{"compound": "TaNbCSe2", "system": "two-dimensional crystal", "method": "LDA", "remark": "doubtful", "vacuum work function [eV]": 5.28}
{"compound": "PbSnSe2", "system": "two-dimensional crystal, two layers, turned 180°, Pb over a deeper Se", "method": "HSE06", "remark": "doubtful", "vacuum work function [eV]": 5.49}
{"compound": "Ni2SnTe2", "system": "two-dimensional crystal, two layers, parallel, Te over Te", "method": "TM", "vacuum work function [eV]": 4.87}
{"compound": "NiTe", "system": "sheet, two layers, parallel, Te over Ni", "method": "HSE06+D3(BJ)", "vacuum work function [eV]": 4.95}
{"compound": "GeSb2Se4", "system": "sheet, two layers, parallel, Se over a deeper Se", "method": "HSE06", "remark": "doubtful: the k-mesh, or the interpolation on it, may be too coarse", "vacuum work function [eV]": 5.86}
{"compound": "InSb2Se", "system": "two-dimensional crystal, two layers, turned 180°, Sb over Se", "method": "rVV10", "remark": "doubtful", "vacuum work function [eV]": 5.34}
{"compound": "Mn2Ga2Se5", "system": "sheet, two layers, parallel, Se over Ga", "method": "LDA", "vacuum work function [eV]": 4.10}
{"compound": "NbSeTe", "system": "two-dimensional crystal, two layers, turned 180°, Se over Nb", "method": "r2SCAN+D3(BJ)", "remark": "doubtful", "vacuum work function [eV]": 5.19}
{"compound": "Ti2PSe2", "system": "two-dimensional crystal", "method": "r2SCAN+D3(BJ)", "vacuum work function [eV]": 5.43}
{"compound": "Ni3GeTe2", "system": "two-dimensional crystal", "method": "LDA", "vacuum work function [eV]": 4.56}
{"compound": "Ta2CSeTe", "system": "sheet, two layers, parallel, Te over C", "method": "r2SCAN+D3(BJ)", "remark": "doubtful", "vacuum work function [eV]": 5.09}
{"compound": "InSb2Te4", "system": "two-dimensional crystal, two layers, turned 180°, Te over a deeper Te", "method": "optPBE-vdW", "vacuum work function [eV]": 4.92}